First-principles data

[hybrid DFT (HSE06)] CaS, Schottky pair, rock-salt (remark: not checked against measurements): E_f (infinitely separated, fully charged defects) = 5.33 eV
[r2SCAN with HSE06 band edges] TaInSr2O6 (C2/m, #12), point defect Sr_In: (0/-) charge transition level above the VBM = 1.10 eV, (0/-) charge transition level below the CBM = 4.62 eV
[hybrid DFT (HSE06)] α-CaF2, (La_Ca–La_Ca) defect complex (remark: the host may rearrange around La_Ca–La_Ca(-2); another spin is within 0.1 eV): net spin magnetic moment ms at defect charge -2 = 2 Bohr magnetons
[hybrid DFT (HSE06)] zinc-blende CdTe, (Ga_Cd–V_Cd) defect complex (remark: shallow levels aren't counted): maximum stable defect charge q = 1 e, min. stable charge state = -1 e
[DFT (r2SCAN)] rock-salt TmAs(1 0 0), TmAs termination above TmAs: workfunction = 4.05 eV
[r2SCAN+rVV10] C14H18O12S2Zn (P-1), (010) surface, ending in H (out of H3O) over O, H, H2O (out of H3O) and H: surface energy σ = 0.21 J m-2
[hybrid DFT (HSE06)] wolframite-type WMnO4(0 1 1), O termination above Mn, from the bulk band edges: conduction band minimum below the vacuum level = 2.67 eV
[DFT (r2SCAN)] PtNa2C2(11-20) (P-3m1, #164), PtNa2C2 termination above PtNa2C2: workfunction = 3.55 eV